[binary-encounter-Bethe (BEB) theory on Hartree-Fock orbitals with an ωB97M-V threshold] gaseous BHEt2, name: diethylborane (remark: this method missed its lab check): maximum total electron ionization cross section σ_max = 13.4 Å²
[binary-encounter-Bethe (BEB) theory on Hartree-Fock orbitals with an ωB97M-V threshold] gaseous SnH2I2, name: dihydridodiiodotin (remark: this method missed its lab check): maximum total electron ionization cross section σ_max = 15.0 Å²